Calculated properties

α-molybdenum monoboride; PBEsol; coherence length without defects 1331 nm; product of λ and the phonons' mean square energy 634 meV²; London penetration depth without defects 42 nm; logarithmic mean energy of the phonons that couple 31.9 meV